Simulation summary

[GGA-PBE] TiZr3O8 (I-42m, No. 121), substitutional niobium on the zirconium site (Nb_Zr) (4-fold site), 1 in 12: total spin moment ms of the cell = 1 μB
[GGA-PBE] AgI (I-4m2), Se substituting for I, under +3% of biaxial strain in the (001) plane, 1 in 16 (remark: doubtful): total spin moment ms of the cell = 0.259 μB, max. atomic spin moment ms = 0.044 μB
[GGA-PBE] Zn6S5Te (Cm, No. 8), substitutional gallium on the zinc site (Ga_Zn) (site 5 of 6), 1 in 12 (remark: doubtful: the moment doesn't fit the electron count, so bands are partly filled on this k-mesh): total spin moment ms of the cell = 0.552 μB, max. atomic spin moment ms = 0.129 μB
[mBJ] NbTaLu2O8 (P2, No. 3), neutral tantalum antisite on the lutetium site (Ta_Lu) (site 1 of 2), 24-atom cell: total spin moment ms of the cell = 2 μB, max. atomic spin moment ms = 0.807 μB
[GGA-PBE] Ti3WO8 (Cmmm, No. 65), neutral oxygen vacancy defect (Vac_O) (site 1 of 3), 24-atom cell: total spin moment ms of the cell = 0.236 μB, max. atomic spin moment ms = 0.057 μB
[PBE+D3(BJ)] MoWS2Se2 (Pm, No. 6), substitutional antimony on the selenium site (Sb_Se) (site 1 of 4), 1 in 8 (remark: doubtful): total spin moment ms of the cell = 0.202 μB, max. atomic spin moment ms = 0.030 μB
[HSEsol] V3NbO8 (Cmmm, No. 65), neutral oxygen vacancy defect (Va_O) (site 2 of 3), 24-atom cell: total spin moment ms of the cell = 10 μB, max. atomic spin moment ms = 1.423 μB
[MS2] filled skutterudite Fe4LaSb12, substitutional ruthenium on the iron site (Ru_Fe), 12.5% Ru: total spin moment ms of the cell = 1.974 μB, max. atomic spin moment ms = 0.482 μB
[GGA-PBEsol] W2SeTe3 (P3m1, No. 156), substitutional tantalum on the tungsten site (Ta_W) (next to 3 Se and 3 Te), 25% Ta (remark: doubtful: the moment doesn't fit the electron count, so bands are partly filled on this k-mesh): total spin moment ms of the cell = 0.561 μB, max. atomic spin moment ms = 0.495 μB
[GGA-PBE] thallium tetrafluoroaluminate (I4/mcm, No. 140), substitutional silicon on the aluminum site (Si_Al), 1 in 4 (remark: doubtful): total spin moment ms of the cell = 0.112 μB, max. atomic spin moment ms = 0.008 μB
[r²SCAN] Al2PAs (Pm), S substituting for P (site 1 of 3), 16.7% S (remark: doubtful): total spin moment ms of the cell = 0.404 μB, max. atomic spin moment ms = 0.016 μB
[r2SCAN+D3(BJ)] SnZrS2Se2 (P3m1, No. 156), substitutional gallium on the tin site (Ga_Sn), 1 in 4 (remark: doubtful): total spin moment ms of the cell = 0.068 μB, max. atomic spin moment ms = 0.012 μB
[GGA-PBEsol] AuKS (Cmcm, No. 63), substitutional phosphorus on the sulfur site (P_S), 1 in 8: total spin moment ms of the cell = 1 μB, max. atomic spin moment ms = 0.253 μB
[GGA-PBEsol] LiBSiO4 (I-4, No. 82), substitutional tin on the boron site (Sn_B), 1 in 5: total spin moment ms of the cell = 1 μB, max. atomic spin moment ms = 0.110 μB
[GGA-PBEsol] ZnCdTe2 (P3m1, No. 156), substitutional antimony on the cadmium site (Sb_Cd) (site 3 of 3), 1 in 12 (remark: doubtful: the moment doesn't fit the electron count, so bands are partly filled on this k-mesh): total spin moment ms of the cell = 0.558 μB, max. atomic spin moment ms = 0.150 μB
[GGA-PBE] BiLaI6, neutral bismuth vacancy defect (Vac_Bi) in a sheet, 32-atom cell: total spin moment ms of the cell = 3 μB, max. atomic spin moment ms = 0.315 μB